PBEsol on HSE06 geometries predicts that the Al-O pair (AlC–OC) in diamond (C) (charge 0, spin 1/2, about Cs symmetry, nucleus: C with 4 C at 1.53 to 1.55 Å, 2.34 Å from the atom with the most spin) has an A_iso(¹³C) of 26.3 MHz, a dipolar ¹³C hyperfine coupling constant T (A∥ = a_iso + 2T) of 3.40 MHz and a Voronoi spin population of the atom of 0.029 electrons.
r2SCAN ΔSCF on r2SCAN+rVV10 geometries predicts that an O atom (in C6MoO6; bonded to C, and to 3 Ta of the surface; one of 2 alike) of reacted Mo(CO)6 (split into C5MoO5 (on Ta) and CO (on Ta)) on bare θ-TaN(0001), ending in Ta (coverage 1.12 per nm²) (remark: not checked against measurements; the surface is metastable, as it has a lower form; other products may be lower) has a core-level shift (CLS) of O 1s, after addition of the surface's pre-adsorption work function, with respect to O bound to C in the free hexacarbonylmolybdenum(0) molecule of -2.11 eV, an initial-state part of the O 1s shift (relative to O bonded to C in gaseous hexacarbonylmolybdenum, after adding the adsorbate-free surface's work function) of 0.81 eV and a final-state (screening) part of the O 1s shift (relative to O bonded to C in gaseous hexacarbonylmolybdenum, after adding the adsorbate-free surface's work function) of -2.92 eV.